amorphous In-Zn-O with In:Zn = 1:5, Zn atom (neighbours O at 1.90, 1.99, 2.03 and 2.06 Å; nearest metal Zn at 2.68 Å; 2.35 Å from the defect) at interstitial H (charge +1; as a hydroxyl; nearest metals Zn at 2.3 Å, Zn at 2.4 Å, In at 2.5 Å, In at 2.7 Å and Zn at 2.9 Å)
functional: r2SCAN
remark: not checked against measurements; a learned potential made the glass; without the cell's charged background, about 0.2 eV higher per unit of positive charge; with the core hole its sign may differ
initial-state Zn 1s binding-energy shift (relative to its element's mean in the defect-free film): 0.30 eV
initial-state Zn 1s binding-energy shift (relative to the same atom without the defect): 0.32 eV

amorphous Ga-Zn-O with Ga:Zn = 1:2, Zn atom (bonded to 4 O; 2.66 Å from the defect) at interstitial H (charge -1; as a hydroxyl; nearest metals Zn at 2.3 Å, Zn at 2.4 Å, Zn at 2.4 Å, Zn at 2.7 Å and Ga at 2.9 Å)
functional: r2SCAN
remark: not checked against measurements; a learned potential made the glass; it may ionize in a larger cell; metals trap two of the electrons, and in HSE06 such forms are almost never as stable as charge +1; includes a lasting rearrangement of the glass; without the cell's charged background, about 0.2 eV higher per unit of positive charge; with the core hole its sign may differ
initial-state Zn 1s binding-energy shift (relative to its element's mean in the defect-free film): -0.34 eV
initial-state Zn 1s binding-energy shift (relative to the same atom without the defect): -0.03 eV

amorphous Ga-Zn-O with Ga:Zn = 1:1, Zn atom (bonded to 4 O; 3.74 Å from the defect) at an O vacancy holding two H (charge +2; as one H on metal and a hydroxyl; the missing O was bonded to 2 Ga and 1 Zn; nearest metals Zn at 1.7 Å, Ga at 1.8 Å, Ga at 3.0 Å, Ga at 3.1 Å and Ga at 3.6 Å)
functional: r2SCAN
remark: not checked against measurements; a learned potential made the glass; includes a lasting rearrangement of the glass; without the cell's charged background, about 0.2 eV higher per unit of positive charge; with the core hole its sign may differ
initial-state Zn 1s binding-energy shift (relative to its element's mean in the defect-free film): 0.42 eV
initial-state Zn 1s binding-energy shift (relative to the same atom without the defect): 0.68 eV

amorphous Ga-Zn-O with Ga:Zn = 1:5, Zn atom (neighbours O at 1.92, 2.00, 2.14 and 2.41 Å; H at 1.61 Å; nearest metal Zn at 2.92 Å; 1.61 Å from the defect) at interstitial H (charge -1; as H on metal; nearest metals Zn at 1.6 Å, Zn at 1.6 Å, Zn at 2.8 Å, Zn at 2.9 Å and Zn at 3.2 Å)
functional: r2SCAN
remark: not checked against measurements; a learned potential made the glass; usually not the lowest form at this charge; includes a lasting rearrangement of the glass; without the cell's charged background, about 0.2 eV higher per unit of positive charge; with the core hole its sign may differ
initial-state Zn 1s binding-energy shift (relative to its element's mean in the defect-free film): 0.06 eV
initial-state Zn 1s binding-energy shift (relative to the same atom without the defect): 0.14 eV

amorphous indium gallium zinc oxide with an atomic ratio of In:Ga:Zn = 1:1:2, Zn atom (bonded to 4 O; 2.92 Å from the defect) at two interstitial H from a split H2 (charge 0; as one H on metal and a hydroxyl; the metals nearest to either H are Zn at 1.6 Å, Zn at 2.5 Å, In at 2.6 Å, In at 2.6 Å and In at 2.8 Å)
functional: r2SCAN
remark: not checked against measurements; a learned potential made the glass; with the core hole its sign may differ
initial-state Zn 1s binding-energy shift (relative to its element's mean in the defect-free film): -0.01 eV
initial-state Zn 1s binding-energy shift (relative to the same atom without the defect): -0.04 eV

amorphous indium gallium zinc oxide with an atomic ratio of In:Ga:Zn = 2:1:3, Zn atom (bonded to 4 O; 2.42 Å from the defect) at interstitial H (charge +1; as a hydroxyl; nearest metals Zn at 2.4 Å, Zn at 2.5 Å, Zn at 2.6 Å, Ga at 2.9 Å and Zn at 3.2 Å)
functional: r2SCAN
remark: not checked against measurements; a learned potential made the glass; includes a lasting rearrangement of the glass; without the cell's charged background, about 0.2 eV higher per unit of positive charge; with the core hole its sign may differ
initial-state Zn 1s binding-energy shift (relative to its element's mean in the defect-free film): -0.01 eV
initial-state Zn 1s binding-energy shift (relative to the same atom without the defect): 0.06 eV